W3Nb (space group Cmcm) | PET-OMAD-S (machine-learned potential) | bulk modulus B0: 257 GPa
ZnCd4Se5 (space group R3m) | PET-MAD-S 1.6 (machine-learned potential) | bulk modulus B0: 50 GPa
Ca3GeO5 (space group P-43m) | PBEsol | bulk modulus B0: 103 GPa
BeZnGe2Sb3P (space group P1) | PET-OMat-S (machine-learned potential) | bulk modulus B0: 54 GPa